Simulation summary

crystal & space group & functional & calculated energy band gap [eV] \\
\hline
tetragonal lithium thioantimonate (Li$_{3}$SbS$_{4}$) & I$\bar{4}$2m & r2SCAN & 2.6 \\
tetragonal Rb$_{2}$IrBr$_{2}$Cl$_{4}$ & I4/mmm & r2SCAN+rVV10 & 0.0 \\